Simulation summary

Task: estimate the r2SCAN+rVV10 result for C24H30Fe4O14 (P-1, triclinic).
Answer: stiffness coefficient c45 1.3 GPa, stiffness coefficient c46 8.3 GPa and stiffness coefficient c56 0.8 GPa

Task: estimate the DFT (r2SCAN) result for V4CoRu5 (P4/mmm, tetragonal).
Answer: stiffness coefficient c11 391 GPa, stiffness coefficient c12 187 GPa, stiffness coefficient c13 173 GPa, stiffness coefficient c33 370 GPa, stiffness coefficient c44 111 GPa and stiffness coefficient c66 123 GPa